First-principles data

Task: estimate the r²SCAN result for monoclinic FeNi2Se2 (No. 5).
Answer: largest atomic moment 3.04 μB, magnetisation 0.00 T, size of the spin polarisation at Fermi level 0.0 % and lead of parallel spins over the best other order -188.6 meV per magnetic atom